AgSbAsF12 in P1; r²SCAN+D3(BJ); volume per atom 14 A^3/atom